Computed values

O-site F dopant in low-density a-InGaZnO₄ (4.75 g/cc), O site with Ga–O = 1.82 Å and In–O = 2.06, 2.11 Å before defect formation; HISS (remark: a learned potential made the glass; not checked against measurements; one site in one model; the ion has left its site, so it's more like an interstitial near a neutral vacancy); transition level below conduction band (+1/-1): -0.42 eV